{"compound": "Sr3Ca2Bi2O2", "space_group": "P-4m2", "method": "mBEEF", "remark": "doubtful: the cell and its end members may not have kept one structure", "mixing energy relative to Sr5Bi2O2 and Ca5Bi2O2 in the P4/mmm structure [meV/atom]": 29.18}